DFT results

According to PBE+D3, zinc blende AlP [F-43m, cubic] has a static ε_r of 10.2. Experimentally, it has a static permittivity of 9.8 (zincblende). According to PET-OMat-S (machine-learned potential), L12 Pd3Fe [Pm-3m] (+2.4% biaxial strain in the (001) plane) has a cell volume per atom of 14.9 Å^3/atom. According to DFT-PBEsol, ordered Hf0.75Zr0.25O2 [Amm2, orthorhombic] (-0.8% uniaxial strain parallel to [010]) (remark: doubtful) has a direction-averaged hole mass m_h (harmonic mean) of 1.157 m0. At the DFT (r2SCAN) level, InGa5N6 [R3, rhombohedral] shows an E_form of -0.53 eV atom⁻¹. At the DFT-PBEsol level, a two-dimensional crystal of PbBr2 shows a calculated band gap of 2.67 eV. At the SevenNet-l3i5 (machine-learned potential) level, ZnO [P63mc] (remark: without LO-TO splitting) shows an ω_max(Γ) of 528 1/cm. According to PET-OMat-S (machine-learned potential), NiCu5Al2 [R-3m] has a cell volume per atom of 12.2 Å^3/atom. At the DFT-PBE level, C15 CaNi2 [Fd-3m] (+2.4% biaxial strain in the (001) plane) shows a ρ_calc of 5.467 g/cm3, a ⟨d_NN⟩ of 2.680 Å, a minimum distance from Ni to its nearest neighbors of 2.548 Å, a first-shell Ni bond distance (max.) of 2.607 Å and an out-of-plane strain normal to (001) of -2.283 %.